Simulation summary

| compound | symmetry | theory | volume [Å3/atom] |
|---|---|---|---|
| Cs$_{2}$Rb$_{2}$ZnBi$_{2}$ | R$\bar{3}$m, no. 166 | DFT-r2SCAN | 53 |